We ran HSE06 on r2SCAN geometries on an O atom (bonded to 2 In and 2 Zn; 2.48 Å from the defect) at an O vacancy holding two H (charge 0; as two H on metals; the missing O was bonded to 4 In; nearest metals In at 2.1 Å, In at 2.2 Å, In at 2.7 Å, In at 3.0 Å and In at 3.5 Å) in amorphous In-Zn oxide (In:Zn = 2:1) (remark: such values missed their lab check; a learned potential made the glass; the structure isn't a minimum in HSE06) and found that its quadrupole coupling C_Q of ¹⁷O is -2.95 MHz.